According to DFT (r2SCAN), Co8SiGe3 (space group Imm2) has a density of states within about 0.4 eV of the Fermi level of 0.960 states/eV per atom.